compound; symmetry; functional; remark; energy of formation [eV/atom]
InB₂Al₃P₆; No. 8; rSCAN; doubtful: it includes the strain energy of another functional's geometry; -0.39